Computed values

ωB97M-V/SMD//B3LYP-D4 predicts that the aqueous oxidation of the Si-H bond of Si(OSiH3)3-H (a cluster model of silicon's native oxide) by H2O2 with F⁻ (1 mol dm⁻³ preassociated etchant, 3 further water molecules treated explicitly, oxidation in more than one elementary step) (remark: this method missed its lab check; probably too high, as this functional overestimates saddles with a long O-O bond) has an electronic energy of the second transition state relative to the separated reactants (H-O forms, Si-H breaks, O-O breaks and 2 H transfers) of 60.4 kJ/mol.
B2GP-PLYP-D3(BJ)//ωB97X-D3(BJ) predicts that gaseous Ti(NMe2)(OH)3 (name: (dimethylamido)trihydroxotitanium) (remark: not checked against measurements) has a vertical ionization energy of 8.40 eV, an adiabatic ionization energy of 7.51 eV, an adiabatic electron affinity of 0.27 eV and an anion vertical detachment energy of 0.92 eV.
transition-state theory on r2SCAN+rVV10 predicts that the reaction MoCl5 → MoCl4* + Cl* at a full inhibitor layer of acetic acid (bound by AcOH → C2H3O2* + ½ H2; 7.4 per nm²) on clean W(110) surface (1.48 nm² surface unit cell, gas-phase pressure of 10 Pa) (remark: not checked against measurements; each molecule is taken to wait as the bound ion; from a constrained structure, not a true saddle; the adsorbed precursor is ionized, so this holds only at about one per cell; the inhibitors move aside, over an unknown barrier; with estimated vibrations) has a log10 of the prefactor of the reaction from the adsorbed state in s⁻¹ (400 °C) of 11.4 and a log10 of the rate constant of the reaction from the adsorbed state in s⁻¹ (400 °C) of -17.4.
transition-state theory on ωB97M-V//r2SCAN+rVV10 gives the reaction Mo(cht)(CO)3 → Mo(cht)(CO)2* + CO (Mo(cht)(CO)3 = tricarbonyl(cycloheptatriene)molybdenum) at a full inhibitor layer of trimethoxy(propyl)silane (bound by Si(nPr)(OMe)3 + H* → SiC5H13O2* + CH4O; 2.8 per nm²) on amorphous SiO2 film surface with an areal OH density of 4.1/nm² (1.45 nm² surface unit cell, gas-phase pressure of 10 Pa) (remark: not checked against measurements; a structure isn't fully relaxed; from a constrained structure, not a true saddle; one patch of a glass that a learned potential made; the final products' energy is unknown; the slab has a lower form; with estimated vibrations) a log10 of the net rate per site in s⁻¹, ignoring competing reactions (150 °C) of -45.9, a log10 of the net rate per site in s⁻¹, ignoring competing reactions (250 °C) of -37.4 and a log10 of the net rate per site in s⁻¹, ignoring competing reactions (350 °C) of -31.6.
ωB97M-V//ωB97X-D3(BJ) predicts that the gas-phase dissociation Pt(acac)2⁺ → Pt(acac) + acac⁺ (rearranged) (acac: acetylacetonato) (remark: not checked against measurements) has a dissociation energy at 0 K of 5.55 eV.
DFT (r2SCAN) predicts that an unsupported (100) film with a thickness of 0.95 nm, made of molybdenum (space group Im-3m, No. 229) (6-layer slab at 300 K, current in the [011] direction) (remark: not checked against measurements) has a ballistic conductance per width of 11.0 G₀/nm, a ballistic conductance per cross-sectional area of 0.901 ×10¹⁵ S/m², a ratio to the bulk's ballistic conductance per area of 0.783 and a ratio to the bulk's conductivity (at the same constant relaxation time) of 0.426.
ωB97X-D3(BJ) predicts that gaseous Hf(SH)3 (name: tris(sulfanyl)hafnium) has a shortest Hf-S distance (center to ligand) of 2.408 Å, a longest Hf-S distance (center to ligand) of 2.423 Å, a smallest S-Hf-S angle of 118 degrees and a largest S-Hf-S angle of 121 degrees.
DFT (r2SCAN) gives a Zn atom (neighbours O at 1.96, 1.97, 2.00 and 2.04 Å; nearest metal Zn at 2.71 Å; 4.6 Å from the defect) at an O vacancy (charge +1; the missing O was bonded to 2 In and 1 Ga; nearest metals In at 1.9 Å, Ga at 2.2 Å, In at 2.2 Å, Zn at 3.8 Å and In at 3.9 Å) in non-crystalline In–Ga–Zn oxide with [In]:[Ga]:[Zn] = 2:1:1 (remark: a learned potential made the glass; this form is never the stable one in HSE06) a net s spin on the atom (in its PAW sphere) of 0.001 electrons, a net p spin on the atom (in its PAW sphere) of 0.002 electrons and a net d spin on the atom (in its PAW sphere) of 0.002 electrons.
rev-vdW-DF2 gives the elementary step SiClI3* + * → SiClI2* + I* on NiSi2(111) with Si termination a Si-I distance in the transition state (breaking bond) of 2.79 Å, a magnitude of the transition state's imaginary frequency (rigid slab) of 59 cm-1, a net Bader charge on the adsorbate in the transition state of -0.36 e and a zero-point correction to the forward barrier of -0.03 eV.
RPBE predicts that the Al adatom on the Al/Ru-terminated (112) surface of Os2Al3-type Ru2Al3 (non-reconstructed surface, lowest-γ termination) (remark: not checked against measurements; this ideal face wouldn't be stable in equilibrium; uses lower magnetic states in which it wasn't relaxed) has an effective formation energy (against the bulk, stoichiometric crystal at 300 °C) of 0.03 eV.
hybrid DFT (HSE06) gives an O vacancy in a stack of amorphous HfO2 between Ru(0001) electrodes (9.3 Å from the electrode's outer plane at interface 1, in the amorphous HfO2, at a site bonded to 3 Hf, 10.5×10¹³ per cm²) (remark: one site in one model; includes a wider rearrangement of the stack; a lone defect's would differ; run without spin; not checked against measurements) a formation energy at the electrode's Fermi level (against O2 molecules) of 3.08 eV, a scavenging energy to move this site's O into the electrode (negative if favourable) (between the electrode's inner atoms) of 4.15 eV and an energy to move this site's O to the nearer interface (negative if favourable) of -0.41 eV.
ωB97X-D3(BJ) predicts that an intermediate of the gas-phase ligand exchange Pt(CH3)3Cp + AlH3 → PtH(CH3)3 + AlH2Cp (singlet, with both the reactant and the product bonds) has a Pt-C distance (bond that the reaction breaks) of 2.63 Å, a Pt-C Mayer bond order (bond that the reaction breaks) of 0.37, a Al-H distance (bond that the reaction breaks) of 1.79 Å, a Al-H Mayer bond order (bond that the reaction breaks) of 0.47, a Pt-H distance (bond that the reaction forms) of 1.77 Å and a Pt-H Mayer bond order (bond that the reaction forms) of 0.42.
PBEsol on r2SCAN+rVV10 geometries gives a free-standing (010) film of 6 cation layers cut from antipolar orthorhombic (Pbca) ZrO2 (indexed on a 10.1 × 5.3 × 5.1 Å cell, bare) (remark: not checked against measurements) a surface energy (mean of both faces) of 1.57 J/m², an energy relative to the bulk monoclinic (P21/c) phase of 460.5 meV per cation, an energy of the crystal that it was cut from relative to the bulk monoclinic (P21/c) phase of 41.0 meV per cation and a magnitude of the difference between its faces' vacuum levels of 0.00 eV.
transition-state theory with Eckart tunneling on r2SCAN-D4//ωB97X-D3(BJ) gives the addition reaction MoO2Br2 + HI → MoO(OH)Br2I in the gas phase (remark: not checked against measurements; part of the path wasn't followed, so the barrier may be higher; may be far slower at low pressure) a log10 of the rate constant in cm³ molecule⁻¹ s⁻¹ (100 °C, high-pressure limit) of -20.3, a log10 of the rate constant in cm³ molecule⁻¹ s⁻¹ (200 °C, high-pressure limit) of -19.0, a log10 of the rate constant in cm³ molecule⁻¹ s⁻¹ (300 °C, high-pressure limit) of -18.0 and a log10 of the rate constant in cm³ molecule⁻¹ s⁻¹ (400 °C, high-pressure limit) of -17.4.
one-shot HSE06 on r2SCAN+rVV10 orbitals and geometries predicts that a free-standing rutile (P42/mnm) GeO2(100) slab with 10 cation layers (bare surfaces) (remark: not checked against measurements) has a surface energy (mean of both faces) of 1.04 J/m² and an energy relative to the bulk rutile (P42/mnm) phase of 164.6 meV per cation.
RPBE on r2SCAN geometries gives W diffusion via vacancies in hafnium nitride (space group Fm-3m, No. 225) (replacing hafnium, with a hafnium-site vacancy as its partner) (remark: not checked against measurements) a solute-vacancy binding energy (positive if they attract) of 0.18 eV.
DD-PBE0 on r2SCAN geometries predicts that an added indium atom in amorphous silicon oxycarbide with 9% C and no H (charge state q = +1, arithmetic mean over cells) (remark: not checked against measurements; the glass is a bond-switching model; a lower path may be missing) has a barrier to migrate 10 Å from its lowest site of 1.49 eV.
r2SCAN+rVV10 gives wurtzite GaN with 8.33% of the anions replaced by As (Ga48N44As4 supercell, cell shape and volume relaxed to zero stress) (remark: not checked against measurements) a static permittivity perpendicular to c (at fixed strain) of 10.44 and a static permittivity along c (at fixed strain) of 12.04.
hybrid DFT (HSE06) gives oxygen vacancy near the Al2O3/GaN(0001) interface (interface 1, GaN (0001) (Ga face)/amorphous Al2O3, d = 2.7 Å into the Al2O3, site bonded to 3 Al atoms) (remark: one site in one model; a metastable level; a nearby site is lower; a lower state of another sort isn't counted; the carrier is trapped on other atoms nearby; not converged with the cell's size; this method missed its lab check; includes rebonding) a vertical level above valence band of GaN (charge 0 to +1) of 0.53 eV, a relaxation energy after the vertical transition (charge 0 to +1) of 2.34 eV and a mass-weighted displacement ΔQ between the charge states (+1/0) of 11.0 amu^½ Å.
CCSD(T)//ωB97X-D3(BJ) gives the gas-phase dissociative electron attachment e⁻ + SnH3(SMe) → SnH2(SMe) + H⁻ (remark: not checked against measurements) a thermochemical threshold energy at 0 K of 2.38 eV.
DFT-PBEsol gives rutile-type TiO2 with 2 substitutional Al on the Ti sublattice and 1 vacancy on the O sublattice per 16-formula-unit cell (lowest-energy configuration found, (001) film under 0% biaxial strain, space group Cm) (remark: not checked against measurements) a lowest zone-center optical phonon (47-atom cell, no LO-TO splitting) of 66 cm-1 and a highest zone-center optical phonon (47-atom cell, no LO-TO splitting) of 883 cm-1.
harmonic transition-state theory on optB88-vdW//rev-vdW-DF2 gives scission of surface-bound CH2C into surface-bound CH2 and a carbon adatom on the Al/Ir termination of IrAl(110) (remark: the same calculation in rev-vdW-DF2 missed its lab check on barriers) a log10 of the forward rate constant in s⁻¹ (200 °C) of -9.0, a log10 of the forward rate constant in s⁻¹ (300 °C) of -5.2, a log10 of the forward rate constant in s⁻¹ (400 °C) of -2.5 and a log10 of the backward rate constant in s⁻¹ (300 °C, per site at unit coverages) of 4.7.
hybrid DFT (HSE06) gives a Si DB backed by three C atoms near the 4H-SiC(0001)/Al2O3 interface (0.8 Å into the 4H-SiC from interface 1, the Si face, (0001), of 4H-SiC against Al2O3, total charge +1, reaction: Si-H + H in a bond of the channel → bare Si + H2) (remark: one path at one site in one model; an end point may not be fully relaxed; the path dips below its end; this method missed its lab check) an energy of the final state relative to the neutral dangling bond alone, H2 in the gas and a hole at the valence edge of 4H-SiC of -1.74 eV.
PBE0-D3(BJ) predicts that the gas-phase reaction Zn(OH)2 → Zn(OH) + OH (remark: not checked against measurements) has a bond dissociation enthalpy at 298 K of 395.6 kJ/mol and a reaction entropy at 298 K and 1 bar of 145 J/(mol K).